Computed values

compound & system & method & remark & energy of the segregated solute minus that of the solute on a substitutional site in bulk Mo [eV] \\
\hline
Cu-doped Σ5 (310)[001] symmetric tilt grain boundary of bcc Mo & replacing molybdenum 1.2 Å from the grain-boundary plane, one solute atom for every 0.78 nm² & DFT (r2SCAN) & this method missed its lab check & -0.54 \\
Nb at the Mo(001)/TiN(001) coincidence interface & solute at the most open of the Mo sites, 0.79 nm² of interface per solute, matching 8:9 surface unit cells, rotated 45°, TiN at -0.7% and -0.7% strain & DFT (r2SCAN) & not checked against measurements; an idealized interface, with no sites tried inside the TiN & -0.58 \\